First-principles data

binary-encounter-Bethe (BEB) theory on Hartree-Fock orbitals with an ωB97M-V threshold gives gaseous In(allyl)Me2 (name: (allyl)dimethylindium) (remark: not checked against measurements) a peak electron-impact total ionization cross section (TICS) of 17.7 Å² and an electron energy E_max at peak ionization cross section of 73 eV.
binary-encounter-Bethe (BEB) theory on Hartree-Fock orbitals with an ωB97M-V threshold predicts that gaseous Cu(OMe)2 (name: dimethoxocopper) (remark: not checked against measurements; its ionization threshold is unsure; Hartree-Fock's electronic state may differ from DFT's) has a peak electron-impact total ionization cross section (TICS) of 11.5 Å² and an electron energy E_max at peak ionization cross section of 90 eV.
binary-encounter-Bethe (BEB) theory on Hartree-Fock orbitals with an ωB97M-V threshold predicts that gaseous ReO2Cl (name: chlorodioxorhenium) (remark: not checked against measurements; Hartree-Fock's electronic state may differ from DFT's) has a peak electron-impact total ionization cross section (TICS) of 9.21 Å² and an electron energy E_max at peak ionization cross section of 88 eV.
binary-encounter-Bethe (BEB) theory on Hartree-Fock orbitals with an ωB97M-V threshold predicts that gaseous ZnH(NEt2) (name: (diethylamido)hydridozinc) (remark: not checked against measurements) has a peak electron-impact total ionization cross section (TICS) of 16.1 Å² and an electron energy E_max at peak ionization cross section of 78 eV.